Simulation summary

formula, symmetry, case, theory, remark, result
amorphous SiO2 with 4.1 OH/nm², -, "band of the Si-O stretch of OH bonded to Si (mixed with the bend of OH bonded to Si; motion of the slab's own bonds; the higher in wavenumber of 2 such; 2 modes per cell) at the reacting site before the step O-H* + (O)2MoCl3* → (O)3MoCl2* + HCl (earlier: MoCl5 binds at O-H and loses Cl as HCl, then the grafted group loses Cl as HCl to another O-H), 1.5 nm² surface cell", r2SCAN+rVV10, "such values missed their lab check in r2SCAN+rVV10; one small patch, and a learned potential made the glass; noisy force constants", harmonic wavenumber of the band's lowest mode 928 cm-1; harmonic wavenumber of the band's highest mode 947 cm-1
F-43m GaSb containing 5.5×10²⁰ cm⁻³ of Si_Ga defects (3.12% of Ga sites), -, "neutral dopants in a periodic supercell, lattice constants fixed at the undoped r2SCAN+rVV10 values, without SOC", DFT (r2SCAN), not checked against measurements, shift of the valence band edge on doping (aligned at the host's cores) -0.051 eV; spectral weight kept by the valence band edge 99 %; share of the valence band edge on Si 0.3 %; shift of the conduction band edge on doping (aligned at the host's cores) -0.081 eV; spectral weight kept by the conduction band edge 98 %; share of the conduction band edge on Si 4.7 %
clean CoSi2(111) surface with Si–Co–Si trilayer termination, -, "C atom (bonded to 3 H and N; C-N 1.44 Å) of intact adsorbed Al(NMe2)3, at a coverage of 0.91/nm²", RPBE ΔSCF on r2SCAN+rVV10 geometries, "its lab check passed, but had no case like this; the hole is probably overscreened in this small cell", "core-level C 1s binding energy (from the Fermi level, calibrated to one measured line) 285.19 eV"
W, No. 223, migration of the Ir interstitial, DFT (r2SCAN), -, Bader charge of Ir (at the transition state) -1.44 e; magnetic moment of Ir (at the transition state) 0 μB; relaxation volume (at the transition state) 23.0 Å³; shortest Ir-W distance (at the transition state) 2.23 Å
reaction Cu(hfac)(cod)(g) + 3 Al(CH3)3(g) → CuAl2(s) + Al(hfac)(CH3)2(g) + cod(g) + 7/3 CH3CCH(g) + 35/6 H2(g), -, "cod: 1,5-cyclooctadiene, hfac: hexafluoroacetylacetonate", RPBE//rev-vdW-DF2, "this method missed its lab check, putting depositions too far uphill", electronic reaction energy 4.26 eV; reaction free energy with each gas at 1 bar (200 °C) 0.15 eV; reaction free energy with each gas at 1 bar (300 °C) -0.50 eV; reaction free energy with each gas at 1 bar (400 °C) -1.16 eV
amorphous In-Zn-O with In:Zn = 1:1, -, "mean spectrum of 8 random O atoms, melt-quench model no. 6, without defects, 1 eV smearing, energy calibration from the experimental ZnO peak position", r2SCAN with half a core hole, such values missed their lab check; a learned potential made the glass, onset of the O K-edge absorption (where the cross-section reaches 0.25 Mb) 531.64 eV; centroid of the O K-edge absorption (over 528 to 548 eV) 538.55 eV; peak energy of the O K-edge absorption (the only peak) 534.0 eV
non-crystalline Al2O3 layer over a non-crystalline InGaZnO4 underlayer, -, O atom (bonded to 1 N at 1.48 Å and 2 Al at 1.83 to 1.96 Å; bonded to the added N; 1.3 Å into the amorphous Al2O3 from the interface) at an O vacancy with added N (charge +4; spin moment 1 μB; 0.4 Å into the amorphous Al2O3 from the interface) in a stack, HSE06 ΔSCF, atoms' shifts narrowly missed their lab check; one small model of the interface; the mean of any spin-split line; includes a wider rearrangement of the stack; an unsure alignment; atoms move off their sites; the passivant doesn't stay bonded at the defect, core-level O 1s binding-energy shift (relative to the mean line inside the amorphous Al2O3 without the defect) 2.71 eV
4H-SiC, P63mc, "interstitial Zn, 4H polytype, neutral", DFT-PBEsol, "from a small supercell, whose images affect the defect strongly", distance from Zn to Si (the nearest Si) 2.10 Å; stretching force constant between Zn and Si (the nearest Si) 15.9 eV/Å²; distance from Zn to Si (the 2nd nearest Si) 2.26 Å; stretching force constant between Zn and Si (the 2nd nearest Si) 9.5 eV/Å²
"Sn(NMe2)4 adsorbed on aminated monoclinic HfO2(001), with 3.8 bridging NH2 and 3.8 bridging OH per nm²", -, "not dissociated, surface concentration 0.95E14 cm-2", rev-vdW-DF2//r2SCAN+rVV10, "not checked against measurements; the surface is metastable, as it has a lower form; at best metastable, as a reacted form is lower in r2SCAN+rVV10", adsorption energy (negative if bound) -0.79 eV
F diffusion into the Cu(100) surface, -, "the most weakly bound atom of an adsorbed layer of 10.2 F atoms/nm² (6 per cell), with the others left on the surface, from its most stable site on the surface to that 2.15 to 4.3 Å deep", r2SCAN+rVV10 + harmonic transition-state theory on rescaled rev-vdW-DF2 geometries and vibrations, "not checked against measurements; a lower route may have been missed; rough, as the saddle is mainly a motion of other atoms; the saddle leads to a state with another adatom moved", log10 of the rate constant in s⁻¹ (200 °C) -19.0; log10 of the rate constant in s⁻¹ (300 °C) -13.6; log10 of the rate constant in s⁻¹ (400 °C) -9.7
amorphous Ga-Zn-O with Ga:Zn = 1:1, -, "O atom (neighbours Ga at 1.88 Å (which has 4 O), Ga at 1.89 Å (4 O), Zn at 1.99 Å (4 O); 2.38 Å from the defect) at an O vacancy holding one H (charge +1; as H on metal; the missing O was bonded to 2 Ga and 2 Zn; nearest metals Ga at 1.8 Å, Ga at 2.1 Å, Zn at 2.4 Å, Zn at 2.4 Å and Zn at 3.5 Å)", HSE06 ΔSCF on r2SCAN geometries, "not checked against measurements; a learned potential made the glass; without the cell's charged background, about 0.2 eV higher per unit of positive charge", core-level O 1s binding-energy shift (relative to its element's mean in the defect-free film) 0.29 eV
zinc-blende SiGe, F-43m, "Ag on Si's site, an ordered alloy, net spin 1 μB at charge 0 and 2 μB at charge -1", DFT (r2SCAN), "the spin is unsure; the carrier changes its orbital on the way; from an extrapolated curve; such barriers missed their lab check, and real ones can be far lower", classical capture barrier from the configuration-coordinate curves (hole capture at charge -1) 0.40 eV
bare Ru(0001) surface, -, "band of the C-C stretch of CH bonded to two C and Ru (mixed with the bend of CH bonded to two C and Ru; the 4th highest in wavenumber of 4 such; one mode per cell) at the reacting site after the step C5H5* → C5H4* + H* (earlier: Cp is adsorbed alone), 1.0 nm² surface cell", r2SCAN+rVV10, the product may have lower forms, mean length of the stretching bonds 1.474 Å; Cartesian force constant between the bond's two atoms (along the bond) 18.5 eV/Å²; share of the named motion in the band 45 %
interstitial oxygen in amorphous indium gallium zinc oxide (In:Ga:Zn = 4:2:3), -, "per-site values, averaged", HSE06 (relaxed in HSE06) + transition-state theory with r2SCAN prefactors, a learned potential made the glass; not checked against measurements; it may sooner change its charge at most sites; a lower hop is often missed, "log10 of the lowest-barrier hop's rate per second (charge 0, the O-O bond passes to another pair of O, at 100 °C) -5.2; log10 of the lowest-barrier hop's rate per second (charge 0, the O-O bond passes to another pair of O, at 250 °C) 0.0; log10 of the lowest-barrier hop's rate per second (charge 0, the O-O bond passes to another pair of O, at 400 °C) 2.9"
"hydroxylated rutile SnO2(110), with 4.7 terminal OH and 4.7 bridging OH per nm²", -, "etch step *Sn + *OH + HCl(g) + H2O(g) → *Sn-Cl + H2O(g) + H2O(g) (HCl turning OH into H2O, with H2O as the proton's relay), cell area 1.29 nm²", rev-vdW-DF2//r2SCAN+rVV10, "not checked against measurements; a barrierless path may exist; may be too low, as electrons may enter the slab's coarsely sampled conduction band; sensitive to the slab's thickness", activation barrier (from the adsorbed state) 0.55 eV
the reaction 5 TiF4(g) + 112/9 SiCl4(g) + 16 H2(g) → Ti5Si3(s) + 80/9 SiCl2F2(g) + 5/9 SiF4(g) + 32 HCl(g), -, -, ωB97M(2) with measured sublimation enthalpies and rev-vdW-DF2's formation energy of the solid, the same calculation in ωB97M-V missed its lab check, reaction enthalpy at 298 K 17.37 eV
gaseous Zr(OMe)4(SMe2)⁻, -, "doublet, anion of: (dimethyl sulfide)tetramethoxozirconium", ωB97X-D3(BJ), more diffuse functions might bind the anion more; the ion is at best metastable, zero-point energy 6.563 eV
otherwise hydrogen-terminated Si(110) surface, -, "band of the bend of H bonded to two Si (one mode per cell) at the reacting site after the step SiH2Cl* → SiH* + HCl(g) (at two bonded surface atoms (Si-SiH2Cl and Si-H)), 1.3 nm² surface cell", r2SCAN+rVV10, not checked against measurements; the product may have lower forms, "infrared intensity (per cell, field normal to the surface) 2.0 km/mol"
(0001) face of beta-Si3N4 carrying 6.0 NH2 and 6.0 NH groups per square nanometer, -, "etch step (*N)2(*NH)Si(CH3) + HCl(g) → (*N)2(*NH)SiCl + CH4(g) (HCl replacing CH3), cell area 1.50 nm²", HSE06-D3(BJ)//r2SCAN+rVV10 with a CCSD(T) cluster correction, r2SCAN+rVV10 missed its lab check on barriers; a higher saddle may lie on the way; the saddle may be that of another motion, transition-state energy (relative to the separated reactants) 1.24 eV; reverse barrier (from the adsorbed products) 2.64 eV
GaSb, -, "O_Sb, ground-state structure at each charge state q", DFT (r2SCAN), not checked against measurements, "relaxation volume (charge +1, Fermi level at the valence band top) -21.8 Å³; relaxation volume (charge +1, Fermi level at the conduction band bottom) 0.8 Å³; slope of the formation energy with tensile biaxial strain in the (001) plane (charge +1, Fermi level at the valence band top) 84 meV/%; slope of the formation energy with tensile strain under uniaxial stress along [110] (charge +1, Fermi level at the valence band top, minimum over orientations) -1 meV/%; slope of the formation energy with tensile strain under uniaxial stress along [110] (charge +1, Fermi level at the valence band top, maximum over orientations) 82 meV/%"
amorphous In-Ga-O with In:Ga = 1:5, -, "O atom (bonded to 3 Ga; 2.58 Å from the defect) at an O vacancy holding one H (charge +1; as H on metal; the missing O was bonded to 4 Ga; nearest metals Ga at 1.9 Å, Ga at 2.1 Å, Ga at 2.5 Å, Ga at 2.7 Å and Ga at 3.0 Å)", HSE06 on r2SCAN geometries, such values missed their lab check; a learned potential made the glass; the structure isn't a minimum in HSE06; includes a lasting rearrangement of the glass, quadrupole coupling C_Q of ¹⁷O 6.30 MHz
a bilayer of HfSSe (Se-Hf-S from the bottom) on SnS2 in AbC AbC stacking, -, "sites lettered from the bottom, anions in capitals, strained to a common lattice", rev-vdW-DF2, not checked against measurements, valence band maximum relative to the vacuum above -5.926 eV; conduction band minimum relative to the vacuum above -5.405 eV
anatase TiO2, I41/amd, "Ni on Ti's site, charge -1, spin 1/2, about D2d symmetry, nucleus: Ti with 6 O at 1.85 to 1.99 Å, 3.75 Å from the atom with the most spin, mean of 4 alike", hybrid DFT (HSE06), hardly checked against measurements for such a metal, principal ⁴⁷Ti hyperfine value (smallest in size) -0.26 MHz; principal ⁴⁷Ti hyperfine value (middle in size) -0.66 MHz; principal ⁴⁷Ti hyperfine value (largest in size) -1.32 MHz; core-polarization part of the isotropic ⁴⁷Ti hyperfine coupling 0.70 MHz
"near-interfacial V_O defect with one N atom added, a-HfO2 on a-InGa3Zn2O8", -, "in the amorphous HfO2, 2.0 Å away from interface 1", DFT (r2SCAN), one site in one model; includes a wider rearrangement of the stack; a lower state of another sort isn't counted; a lower structure may be missing; the defect moves or rebonds away from this site; not checked against measurements, binding energy (positive if bound) relative to a free N atom (Fermi level at the VBM of amorphous InGa3Zn2O8) 6.93 eV; binding energy (positive if bound) relative to a free N atom (Fermi level at mid-gap of amorphous InGa3Zn2O8) 4.37 eV; binding energy (positive if bound) relative to a free N atom (Fermi level at the CBM of amorphous InGa3Zn2O8) 2.43 eV